Calculated properties

θ-CuAl2 (101)[010] symmetric tilt grain boundary containing interstitial O, one solute atom per 0.92 nm² | r2SCAN (remark: not checked against measurements; a lower structure of the clean boundary exists) | segregation energy from an interstitial site in bulk CuAl2 (negative if bound) (most stable site) -0.54 eV
interstitial B at the metastable form of the coincidence interface of Al-terminated θ-CuAl2(001) with Ta-terminated WC-type TaN(0001), one solute atom per 1.08 nm², matched at 3:15 surface cells, rotated by 15°, TaN strained by 0.1% and -3.7% | PBEsol (remark: not checked against measurements; an idealized interface, with no sites tried inside the TaN; the clean interface may be only metastable) | segregation energy from an interstitial site in bulk CuAl2 (negative if bound) (most stable site) -1.31 eV
interstitial C at the coincidence interface of Al-terminated θ-CuAl2(001) with TiN(001), one solute atom per 0.72 nm², matched at 1:4 surface cells, rotated by 0°, TiN strained by 0.3% and 0.3% | RPBE (remark: not checked against measurements; an idealized interface, with no sites tried inside the TiN) | segregation energy from an interstitial site in bulk CuAl2 (negative if bound) (most stable site) 0.11 eV